Simulation summary

* CeCI (space group C2/m): r2SCAN+rVV10 computed direct gap E_g^dir 0.22 eV
* PbF3 (space group R-3): PBE computed direct gap E_g^dir 2.51 eV
* Na3Ag2Cu(CN)6 (space group C2/m): HSE06 computed direct gap E_g^dir 3.01 eV
* Li5CuO4 (space group C2/m): HSE06 computed direct gap E_g^dir 3.04 eV
* KNO2 (space group Cm): HSE06 computed direct gap E_g^dir 4.67 eV, ρ 1.86 g/cm3, energy relative to competing phases -3 meV/atom [experimental value: density = 1.915 g/cm³ (monoclinic)]
* Li3RhO3 (space group P1): HSE06 computed direct gap E_g^dir 3.70 eV
* Ba2ThHfO6 (space group R-3): HSE06 computed direct gap E_g^dir 6.03 eV
* CaSn(BO3)2 (space group R-3): r2SCANh computed direct gap E_g^dir 6.14 eV, computed band-gap energy (incl. SOC) 5.76 eV, ρ 4.20 g/cm3, energy relative to competing phases -16 meV/atom [experimental value: density = 4.2 g/cm³ (nordenskiöldine)]
* Na2RuOsO6 (space group R-3): r2SCAN computed direct gap E_g^dir 0.29 eV
* Y2Se2S (space group P21/m): HSE06 computed direct gap E_g^dir 2.15 eV, ρ 4.36 g/cm3, energy relative to competing phases 55 meV/atom
* eitelite Na2Mg(CO3)2: HSE06 computed direct gap E_g^dir 6.73 eV
* CsAlI4 (space group Pnma): HSEsol computed direct gap E_g^dir 4.25 eV, ρ 3.92 g/cm3, energy relative to competing phases 14 meV/atom
* Tl2HfO2F2 (space group P-3m1): HSE06 computed direct gap E_g^dir 2.63 eV, ρ 8.77 g/cm3, energy relative to competing phases 270 meV/atom
* dicobalt trioxide (space group Pbcn): r2SCAN+U computed direct gap E_g^dir 2.31 eV
* BaFeH8 (space group I41/amd), spin-unpolarized: r2SCAN computed direct gap E_g^dir 2.51 eV
* In4Hf3O12 (space group P-1): HSE06 computed direct gap E_g^dir 4.28 eV